First-principles data

Cu (Fm-3m), F-S pair (F on Cu's site and S on Cu's site), 108-site supercell, 3.02 Å apart, on lattice sites 3.57 Å apart, sharing 4 host neighbours; r2SCAN; relaxation volume change ΔV_rel on pairing 0.6 Å3; maximum host-atom displacement 0.10 Å; Bader charge on F -0.76 e; closest F-Cu contact 2.21 Å; F off-site displacement 0.63 Å; Bader charge on S -0.77 e
an O vacancy near the interface of SiO2 on the polar faces of GaN, 0.7 Å into the amorphous SiO2 from interface 1, the Ga face, (0001), of GaN against SiO2, at a site bonded to 2 Ga + 1 Si; HSE06 (remark: one site in one model; one charge is only metastable; includes a wider rearrangement of the stack; this method missed its lab check); -1/-2 trap level above the GaN valence band edge 3.87 eV; trap depth below the GaN conduction band edge, -1/-2 transition -0.66 eV; -1/-2 trap level above the valence band edge of amorphous SiO₂ 4.91 eV; separation between the amorphous SiO₂ conduction-band edge and the -1/-2 trap level, E_C − E_t 2.56 eV
baddeleyite-type HfO₂, C–C complex (C(O)–C(O)), charge +1, spin 1/2, on the O site with 3 Hf at a mean 2.08 Å and the O site with 3 Hf at a mean 2.08 Å, about C1 symmetry, nucleus: O with 4 Hf at 2.13 to 2.30 Å, 2.73 Å from the atom with the most spin; DD-PBE0 on HSE06 geometries; isotropic hyperfine interaction with the oxygen-17 nucleus -6.64 MHz; oxygen-17 anisotropic hyperfine constant b, defined by A∥ = a + 2b -2.12 MHz; nuclear quadrupole coupling constant of ¹⁷O -0.82 MHz; Voronoi atomic spin population ρ 0.016 electrons
amorphous InGaZnO4, Zn atom (bonded to 4 O at 1.86 to 2.11 Å), defect-free, quenched sample 7; HSE06 on r²SCAN geometries (remark: such values missed their lab check; a learned potential made the glass); C_Q (e²qQ/h) of ⁶⁷Zn -30.2 MHz